Simulation summary

one B atom on free-standing monolayer 1H-WSe2 with two Se vacancies, one in each face and as close as they can be by RPBE-D3(0) on r2SCAN+rVV10 geometries (remark: barely checked against measurements) → adsorption energy at the most favorable site (isolated-atom reference, positive if exothermic) 5.34 eV, deepest-site energy with respect to the adsorbed atom on the undefected layer -3.25 eV
reaction (CH3)2NNH2* → N(CH3)2* + NH2* on Ir(111) precovered with 1.9 (MeCp) per nm², 1.61 nm² cell by rev-vdW-DF2 → transition-state N–N bond length for the bond being broken 1.83 Å, ν_imag of the transition state (magnitude, slab frozen) 344 cm^-1, net charge on the adsorbate at the saddle point (Bader partitioning) 0.04 e, ΔE_ZPE‡ for the forward reaction -0.06 eV
clean (0001) facet of α-phase Al2O3, ordered monolayer of the carboxylic acid C7H5F9O2 (R-COOH → RCOO* + H*, R = 1H,1H,2H,2H-perfluorohexyl, H* on a surface anion), 3.41 molecules per nm², 2 per cell by rev-vdW-DF2 → number of gauche dihedrals in the tail chains 0 per cell, avg. no. of bonds to substrate 1.5 per molecule, mean bonding distance between oxygen in the molecule and aluminum in the surface 1.85 Å
the reaction Co(EtCp)2(g) + 14 HCOOH(g) → Co(s) + 28 CO(g) + 23 H2(g) by ωB97M-V with measured sublimation enthalpies (remark: this method missed its lab check) → Δ_rH(298 K) 22.03 eV